DFT results

clean RuAl(110) surface, surface Ru atom (bonded to H, 6 Al and 4 Ru; level with the adsorbate-free surface's top heavy atom; one of 2 alike) beside reacted SiH3(NMe2) (split into C2H7NSi (on Al and Ru) and 2 × H (on Ru)), surface coverage 1.00 nm⁻² by RPBE ΔSCF on r²SCAN+rVV10 geometries (remark: its lab check passed, but had no case like this; other products may be lower) → E_B(Ru 3d5/2) − E_B(substrate Ru 3d5/2) -0.03 eV